First-principles data

According to r2SCAN+rVV10, the reaction Si-O + H2 → Si-H + H-O of one molecule with one Si-O bond in normal-density amorphous SiO$_2$ generated by bond switching (transition-state structure at one low-product-energy Si–O bond of 1.64 Å, attacked Si with 4 O neighbours, leaving O with 2 Si neighbours, bond angle 143° to it at the leaving O) (remark: the glass is a bond-switching model) has an imaginary frequency (rest of the glass fixed) of 1078 cm⁻¹, a Si···O separation of the attacked centre and the leaving atom of 1.93 Å, a distance of the molecule's attacking hydrogen atom from the attacked silicon atom of 1.65 Å, a distance d(H–H) between the molecule's attacking atom and the atom being transferred of 1.06 Å and a separation between the departing oxygen and the hydrogen being transferred of 1.17 Å.